Calculations on the reaction O-AlMeCl* + H2O2 → O-AlCl(OMe)* + H2O (oxidant's insertion; following O-H* + AlMe2Cl → O-AlMeCl* + CH4; the grafted Al is bonded to one O and one OH of the surface) on α-cristobalite SiO2(101) surface with 4.9 single silanol groups/nm² (calculated in a cell of 1.63 square nanometers) with RPBE//r2SCAN+rVV10 (remark: not checked against measurements; a higher saddle may lie on the way) yield an activation barrier (from the adsorbed state) of 1.20 eV, a transition-state energy (relative to the separated reactants) of 0.79 eV and a reverse barrier (from the adsorbed products) of 4.45 eV.